Within r²SCAN, a neutral Si vacancy defect (VSi) in melilite-type Sr2MgSi2O7 (silicon-rich environment) is found to have a ΔEf of 12.65 eV. A neutral vanadium vacancy defect (Va_V) in monoclinic Ti2VO4 (C2/m, monoclinic) (vanadium-rich environment) was studied in r2SCAN+U, where its ΔEf equals 1.22 eV. A neutral O vacancy defect (Va_O) in hexagonal Sr5V3O13 (P63/m, hexagonal) (oxygen-rich environment) was studied in r²SCAN, where its ΔEf equals 0.22 eV. A neutral Ag vacancy defect (VAg) in tetragonal Ag3PbS4 (I-42m, tetragonal) (silver-rich environment) was studied in r2SCAN+rVV10, where its ΔEf equals 1.19 eV. A neutral Te vacancy defect (VTe) in tetragonal La2SbTe3 (P4/nmm, tetragonal) (tellurium-rich environment) was studied in r2SCAN+rVV10, where its ΔEf equals 0.12 eV. A neutral Pb vacancy in Pb4SnSe5 (R-3m) (Pb-rich) was studied in r2SCAN+rVV10, where its ΔEf equals 1.24 eV. A neutral Se vacancy defect (VSe) in tetragonal Dy4Se7 (P-4m2, tetragonal) (selenium-rich environment) was studied in r²SCAN, where its ΔEf equals -0.90 eV. Within r2SCAN+rVV10, a neutral W vacancy defect (VW) in trigonal WSeS (P-3m1, trigonal) (tungsten-rich environment) is found to have a ΔEf of 5.87 eV. A neutral Cu vacancy defect (VCu) in monoclinic CuInOS (C2/m, monoclinic) (copper-rich environment) was studied in r²SCAN, where its ΔEf equals 0.01 eV. Within HSE, a neutral O vacancy in Ca3Al2O6 (I4/mmm) (O-rich) is found to have a ΔEf of 6.27 eV. Within r²SCAN, a neutral Pt vacancy defect (VPt) in hexagonal BaPt (P63/mmc, hexagonal) (platinum-rich environment) is found to have a ΔEf of 2.00 eV. A neutral N vacancy defect (VN) in cubic ScZr6N8 (Fm-3m, cubic) (nitrogen-rich environment) was studied in r²SCAN, where its ΔEf equals 3.48 eV. A neutral C vacancy defect (VC) in tetragonal TaNb4C4 (I4/m, tetragonal) (carbon-rich environment) was studied in r²SCAN, where its ΔEf equals 1.35 eV. Within r2SCAN+rVV10, a neutral Te vacancy in Ag2TeSe (Cm) (Te-rich) is found to have a ΔEf of 0.00 eV. A neutral Te vacancy in NaSbTe2 (R-3m) (Te-rich) was studied in r2SCAN+rVV10, where its ΔEf equals 2.04 eV. A neutral Ga vacancy defect (VGa) in monoclinic LaAu11Ga (C2/m, monoclinic) (gallium-rich environment) was studied in r²SCAN, where its ΔEf equals 0.79 eV. A neutral Se vacancy defect (VSe) in trigonal InSiSe3 (P-31m, trigonal) (selenium-rich environment) was studied in r2SCAN+rVV10, where its ΔEf equals 2.50 eV. Within r²SCAN, a neutral O vacancy defect (VO) in triclinic La5Mn5O16 (P1, triclinic) (oxygen-rich environment) is found to have a ΔEf of 3.14 eV. A neutral Ca vacancy defect (VCa) in orthorhombic Ca4PtGa3 (Pmm2, orthorhombic) (calcium-rich environment) was studied in r²SCAN, where its ΔEf equals 1.79 eV. A neutral N vacancy defect (VN) in cubic Mg3N2 (Ia-3, cubic) (nitrogen-rich environment) was studied in r²SCAN, where its ΔEf equals 3.87 eV. A neutral Se vacancy defect (VSe) in rhombohedral In3AsSe3 (R3m, rhombohedral) (selenium-rich environment) was studied in r2SCAN+rVV10, where its ΔEf equals 2.58 eV. Within r²SCAN, a neutral In vacancy defect (VIn) in orthorhombic Nd2Rh4In3 (Cmce, orthorhombic) (indium-rich environment) is found to have a ΔEf of 2.26 eV. Within r2SCAN+rVV10, a neutral Te vacancy defect (VTe) in ZnTe (tellurium-rich environment) is found to have a ΔEf of 3.56 eV. A neutral Se vacancy defect (VSe) in orthorhombic ErAsSe (Pnma, orthorhombic) (selenium-rich environment) was studied in r²SCAN, where its ΔEf equals 3.31 eV. Within r²SCAN, a neutral O vacancy defect (VO) in rhombohedral Y6TaO12 (R-3, rhombohedral) (oxygen-rich environment) is found to have a ΔEf of -0.01 eV. Within r²SCAN, a neutral Ni vacancy defect (VNi) in V-phase Ti4Ni4Si7 (nickel-rich environment) is found to have a ΔEf of 1.77 eV. A neutral Bi vacancy defect (VBi) in rhombohedral Bi8Te3 (R-3m, rhombohedral) (bismuth-rich environment) was studied in r²SCAN, where its ΔEf equals 0.27 eV. A neutral In vacancy defect (VIn) in orthorhombic SrCuIn4 (Cmcm, orthorhombic) (indium-rich environment) was studied in r²SCAN, where its ΔEf equals 0.78 eV. Within r2SCAN+rVV10, a neutral Hg vacancy in Rb2Hg3Te4 (Pbcn) (Hg-rich) is found to have a ΔEf of 1.35 eV. Within r²SCAN, a neutral Ir vacancy in IrS2 (Pnma) (Ir-rich) is found to have a ΔEf of 2.92 eV. A neutral Cu vacancy defect (VCu) in chalcopyrite CuGaSe2 (copper-rich environment) was studied in r²SCAN, where its ΔEf equals 0.20 eV. A neutral Ag vacancy defect (VAg) in tetragonal AgAl3As2Te2 (P-4m2, tetragonal) (silver-rich environment) was studied in r2SCAN+rVV10, where its ΔEf equals 0.03 eV.